[DFT (r2SCAN)] MgCo2P2 (space group #139), substitutional strontium impurity at the magnesium site, site fraction 1/5: unit cell dimension a = 3.815 Å, c-axis lattice parameter = 9.059 Å, average distance from the dopant site to its 16 nearest neighbors = 2.978 Å, relative change in mean atomic volume = 5.325 %
[DFT (r2SCAN)] Rb2ThAg2Se4 (space group #12), substitutional antimony impurity at the selenium site (4-fold site), dopant: Sb, 8.33%: unit cell dimension a = 15.92 Å, cell length b = 4.316 Å, c-axis lattice parameter = 8.294 Å, average distance from the dopant site to its 4 nearest neighbors = 2.893 Å, relative change in mean atomic volume = 1.714 %
[DFT (r2SCAN)] CaAu (space group #63): unit cell dimension a = 4.037 Å, cell length b = 11.04 Å, c-axis lattice parameter = 4.534 Å
[DFT (r2SCAN)] RbSnCl2I (space group #11): unit cell dimension a = 6.339 Å, cell length b = 7.160 Å, c-axis lattice parameter = 8.364 Å, theoretical density = 3.610 g cm⁻³, mean NN distance = 2.763 Å, angle β between the conventional lattice vectors a and c = 103.1 degrees
[DFT (r2SCAN)] Ca2MgSe3 (space group Immm), As substituting for Se (site 2 of 2), 1 in 15: unit cell dimension a = 4.112 Å, cell length b = 5.863 Å, c-axis lattice parameter = 12.14 Å, average distance from the dopant site to its 6 nearest neighbors = 2.925 Å, relative change in mean atomic volume = 0.398 %
[DFT (r2SCAN)] CoPt2Ni3 (space group P-3m1): unit cell dimension a = 2.642 Å, c-axis lattice parameter = 12.46 Å, theoretical density = 13.78 g cm⁻³, mean NN distance = 2.538 Å, separation of the closest pair of atoms = 2.441 Å
[DFT (r2SCAN)] Zn3Ga2Se6 (space group #146), substitutional boron impurity at the zinc site, site fraction 1/9: unit cell dimension a = 6.794 Å, c-axis lattice parameter = 19.26 Å, average distance from the dopant site to its 4 nearest neighbors = 2.128 Å, relative change in mean atomic volume = -2.235 %
[DFT (r2SCAN)] In2Ga2AsSb3 (space group #6): unit cell dimension a = 7.254 Å, cell length b = 4.378 Å, c-axis lattice parameter = 7.627 Å